| Compound | Space group | Functional | Remark | Formation energy referenced to the I212121 phases of CdSnPAs and CdGePAs [meV/atom] |
|---|---|---|---|---|
| Cd2SnGeP2As2 | C2, No. 5 | LDA | doubtful: it includes the strain energy of another functional's geometry | 3.362 |